Calculated properties

r2SCAN+rVV10 gives C12H21N2NaS (#2) a stiffness coefficient c44 of 4.9 GPa, a stiffness coefficient c55 of 6.2 GPa, a stiffness coefficient c66 of 5.5 GPa, a stiffness coefficient c14 of -0.6 GPa, a stiffness coefficient c15 of 0.4 GPa and a stiffness coefficient c16 of -0.8 GPa.
r2SCAN predicts that NbSi4V (#3) has a stiffness coefficient c46 of -0.3 GPa.
r2SCAN predicts that GaO9Sr3Ti2 (#164) has a N_4d(EF) of Sr in states/(eV·Sr atom) of 0.026, a N_4s(EF) of Ga in states/(eV·Ga atom) of 0.00, a N_4p(EF) of Ga in states/(eV·Ga atom) of 0.005, a N_3d(EF) of Ti in states/(eV·Ti atom) of 0.005 and a N_2p(EF) of O in states/(eV·O atom) of 0.47.
r2SCAN+rVV10 gives C4H12AlF5N10 (#43) a B/G of 2.83, a longitudinal wave velocity of 5.24 km s⁻¹, a vt of 2.57 km s⁻¹, a mean acoustic wave velocity of 2.89 km s⁻¹, a Debye temperature (ΘD) of 419 K and a minimum lattice thermal conductivity of 1.4 W/(m·K).